We ran r²SCAN+rVV10 on MnBr3 (space group R3) and found that its formation energy is -0.9 eV/atom.
We ran DFT-HSE06 on CuMnTeI (space group I212121) and found that its formation energy is -0.5 eV/atom.
When NaFe4ScO8 (space group R3m) is calculated with DFT-r2SCAN, the formation energy is -2.0 eV/atom.
We ran r²SCAN+U on pyr-FeF3 and found that its maximum on-site magnetic moment is 4.10 Bohr magnetons, its volume magnetization μ0M is 0.00 T and its energy of the lowest non-ferromagnetic order relative to the ferromagnetic state is -83.5 meV per magnetic atom. Experiment gives it an ordered moment of 3.32 μB (pyrochlore, for Fe, neutron diffraction). Experiment gives FeF3 (R-3c) a saturation magnetisation of 0.004 T (300 K).
We ran DFT-PBE on Li2MgAg (space group Fm-3m) and found that its total magnetic moment per atom is 0.0 μB/atom.
We ran DFT-r2SCAN on Ra2LuTaO6 (space group Fm-3m) and found that its crystallographic density Dx is 9.88 g/cm³, its energy above the convex hull of competing phases is -96 meV per atom and its cohesive energy is 6.64 eV/atom.
When LiScTiO4 (space group P1) is calculated with r²SCANh, the formation energy is -3.3 eV/atom.
When elpasolite Cs2KFeF6 is calculated with DFT-HSE06, the average volume per atom is 19 Å³/atom.
We ran r²SCAN+U on Na3Li5Fe4O12 (space group C2) (remark: the magnetic order is undecided) and found that its maximum on-site magnetic moment is 3.95 Bohr magnetons, its volume magnetization μ0M is 0.21 T and its energy of the lowest non-ferromagnetic order relative to the ferromagnetic state is -5 meV per magnetic atom.
We ran DFT-r2SCAN on Al2Si2O7 (space group P-1) and found that its crystallographic density Dx is 3.22 g/cm³, its energy above the convex hull of competing phases is 35 meV per atom and its cohesive energy is 6.43 eV/atom. Experiment gives Al2Si2O7 (metakaolinite) a density of 2.6 g/cm³ (298 K).
We ran DFT-r2SCAN on YCuGe (space group P63/mmc) (non-spin-polarized) and found that its crystallographic density Dx is 6.51 g/cm³, its cohesive energy is 4.73 eV/atom and its DOS at the Fermi level is 0.31 per eV per atom.
We ran DFT-PBE on Tm3InN (space group Pm-3m) (remark: 4f moments left out) and found that its total magnetic moment per atom is 0.0 μB/atom.
We ran DFT-r2SCAN on CaCu2O4 (space group I41/a) and found that its calculated smallest direct gap is 1.02 eV.
When BaAg2PbS3 (space group P21/m) is calculated with DFT-HSE06, the formation energy is -0.9 eV/atom.
We ran r²SCAN+U on NiMn(HF2)2F2 (space group P21/c) and found that its average volume per atom is 11 Å³/atom.
We ran r²SCAN+D4 on AgPaSe3 (space group Cmcm) and found that its calculated bandgap is 0.1 eV.